DFT results

Compound; Space group; System; Theory; Result; measured
HoInTe2; R-3m; -; r2SCAN+rVV10; "density ρ 6.76 g cm⁻³; energy above the convex hull of competing phases 21 meV atom⁻¹"; -
Y3AsSe2; Immm; -; r2SCAN+rVV10; "density ρ 5.78 g cm⁻³; energy above the convex hull of competing phases -1 meV atom⁻¹; cohesive energy per atom 5.61 eV per atom; N(EF) 0.39 per eV per atom"; -
In3Te4; R-3m; -; optB86b-vdW; "density ρ 6.56 g cm⁻³; energy above the convex hull of competing phases -7 meV atom⁻¹; N(EF) 0.22 per eV per atom"; -
Gd2RuCd; Fm-3m; -; DFT (r2SCAN); "density ρ 9.53 g cm⁻³; energy above the convex hull of competing phases 92 meV atom⁻¹; cohesive energy per atom 4.10 eV per atom; N(EF) 0.56 per eV per atom"; -
ZnPbB2O5; C2; -; r2SCAN+rVV10; "density ρ 5.77 g cm⁻³; cohesive energy per atom 5.64 eV per atom"; -
Fe7Mn6; C2/m; -; DFT (r2SCAN); "density ρ 7.32 g cm⁻³; energy above the convex hull of competing phases 100 meV atom⁻¹; cohesive energy per atom 3.90 eV per atom; N(EF) 0.72 per eV per atom"; -
Bi2Sb2S3; R-3m; no spin; r2SCAN+D4; "density ρ 6.42 g cm⁻³; N(EF) 0.027 per eV per atom"; -
BiP5; P-1; -; r2SCAN+rVV10; "density ρ 4.55 g cm⁻³; cohesive energy per atom 3.35 eV per atom"; -
Cd4Ag4Ba3; Immm; -; DFT (r2SCAN); "density ρ 6.61 g cm⁻³; energy above the convex hull of competing phases 19 meV atom⁻¹; cohesive energy per atom 2.28 eV per atom; N(EF) 0.66 per eV per atom"; -
PrFe3(BO3)4; R32; -; r2SCAN+U; "density ρ 4.40 g cm⁻³; energy above the convex hull of competing phases 12 meV atom⁻¹"; -
SnRb3Br6; R-3; -; DFT (r2SCAN); "density ρ 3.43 g cm⁻³; energy above the convex hull of competing phases 33 meV atom⁻¹; cohesive energy per atom 2.88 eV per atom"; -
Zn4B6O13; I-43m; -; DFT (r2SCAN); "density ρ 4.27 g cm⁻³; energy above the convex hull of competing phases -39 meV atom⁻¹; cohesive energy per atom 5.78 eV per atom"; -
UO2(C3H12N2)(SO4)2·H2O; P2/c; -; r2SCAN+rVV10; "density ρ 3.02 g cm⁻³; energy above the convex hull of competing phases 73 meV atom⁻¹; cohesive energy per atom 4.41 eV per atom"; -
Hf7TiO16; P1; no spin; r2SCAN0; density ρ 9.58 g cm⁻³; -
Ga8Cu7TlO16; P1; -; DFT (r2SCAN); "density ρ 5.97 g cm⁻³; energy above the convex hull of competing phases 174 meV atom⁻¹; cohesive energy per atom 4.39 eV per atom"; -
ordered MgTe0.5Se0.5; I-42d; -; r2SCAN+rVV10; "density ρ 3.59 g cm⁻³; energy above the convex hull of competing phases 22 meV atom⁻¹; cohesive energy per atom 3.44 eV per atom"; -
rhombohedral LaOF; -; -; DFT (r2SCAN); "density ρ 6.04 g cm⁻³; energy above the convex hull of competing phases -58 meV atom⁻¹; cohesive energy per atom 6.71 eV per atom"; LaOF (CaF2 type, Fm-3m): density = 6 g/cm³ (X-ray density from lattice constants, X-ray diffraction)
InCu3O6; Cmmm; -; DFT (r2SCAN); "density ρ 6.43 g cm⁻³; energy above the convex hull of competing phases 40 meV atom⁻¹; cohesive energy per atom 4.00 eV per atom"; -
Sn3Sr4O10; I4/mmm; -; DFT (r2SCAN); "density ρ 6.06 g cm⁻³; energy above the convex hull of competing phases 20 meV atom⁻¹; cohesive energy per atom 5.20 eV per atom"; -
Ag2ZnSiTe4; I-4; -; DFT (r2SCAN); "density ρ 5.69 g cm⁻³; energy above the convex hull of competing phases -7 meV atom⁻¹; cohesive energy per atom 2.85 eV per atom"; -
Pt3CaAs; P4/nmm; -; DFT (r2SCAN); "density ρ 12.57 g cm⁻³; cohesive energy per atom 5.20 eV per atom; N(EF) 0.56 per eV per atom"; -
Nb3Cu12AsTe16; I-43m; -; HSEsol; "density ρ 6.22 g cm⁻³; energy above the convex hull of competing phases 51 meV atom⁻¹"; -
In2Li2SiSe6; Cc; -; r2SCAN+rVV10; "density ρ 4.47 g cm⁻³; energy above the convex hull of competing phases -10 meV atom⁻¹; cohesive energy per atom 3.57 eV per atom"; density = 4.489 g/cm³ (monoclinic, from X-ray cell)
VTi7N8; Fm-3m; -; DFT (r2SCAN); "density ρ 5.48 g cm⁻³; energy above the convex hull of competing phases 5 meV atom⁻¹; cohesive energy per atom 6.60 eV per atom; N(EF) 0.36 per eV per atom"; -
Mg4NaP3; P4/mmm; -; r2SCAN+rVV10; "density ρ 1.98 g cm⁻³; energy above the convex hull of competing phases 124 meV atom⁻¹; cohesive energy per atom 3.05 eV per atom"; -
Al2Sr3N4; Pnna; -; DFT (r2SCAN); "density ρ 4.39 g cm⁻³; energy above the convex hull of competing phases -31 meV atom⁻¹; cohesive energy per atom 4.74 eV per atom"; Al2Sr3N4 (orthorhombic): density = 4.38 g/cm³ (single crystal, calculated from lattice parameters)
TeO2; P212121; -; r2SCAN+rVV10; "density ρ 5.83 g cm⁻³; energy above the convex hull of competing phases -59 meV atom⁻¹; cohesive energy per atom 3.85 eV per atom"; "TeO2 (P41212): cohesive energy = 3.57 eV per atom (heats of formation); TeO2 (phase not stated): density = 5.91 g/cm³ (one of two forms listed, form not named)"
Al2Fe3V; P-3m1; -; DFT (r2SCAN); "density ρ 6.22 g cm⁻³; energy above the convex hull of competing phases 59 meV atom⁻¹; cohesive energy per atom 4.51 eV per atom; N(EF) 0.62 per eV per atom"; -
Ba2MgUO6; Fm-3m; -; r2SCAN+rVV10; "density ρ 7.20 g cm⁻³; energy above the convex hull of competing phases -36 meV atom⁻¹; cohesive energy per atom 6.31 eV per atom"; -
Ca2BaO3; P-3m1; -; DFT (r2SCAN); "density ρ 4.58 g cm⁻³; energy above the convex hull of competing phases 88 meV atom⁻¹; cohesive energy per atom 5.43 eV per atom"; -
Cd2GeTe4; I-4; -; DFT (r2SCAN); "density ρ 5.68 g cm⁻³; energy above the convex hull of competing phases 8 meV atom⁻¹; cohesive energy per atom 2.49 eV per atom"; -
C6H6O8N4F4; P2_1/c; -; r2SCAN+rVV10; "density ρ 2.05 g cm⁻³; energy above the convex hull of competing phases 453 meV atom⁻¹; cohesive energy per atom 4.48 eV per atom"; -